triclinic LaMo6Se4S4 (P1, #1) by r²SCAN => formation energy -1.01 eV per atom